formula; symmetry; system; theory; remark; ¹⁷⁷Hf HFC principal value Aii (lowest in magnitude) [MHz]; ¹⁷⁷Hf A-tensor eigenvalue of intermediate magnitude [MHz]; ¹⁷⁷Hf HFC principal value Aii (greatest in magnitude) [MHz]
monoclinic HfO2; P21/c; vacancy-S pair (V(O)–S(O)), charge +1, spin 1/2, on the O site with 3 Hf at a mean 2.08 Å and the O site with 3 Hf at a mean 2.08 Å, about C1 symmetry, nucleus: Hf with 5 O at 2.07 to 2.16 Å and 1 S at 2.37 Å, 3.56 Å from the atom with the most spin; DFT-HSE06; "hardly checked against measurements for such a metal; the orbital term is left out, and may be large; the isotropic part lacks core polarization"; 1.73; 4.62; 17.9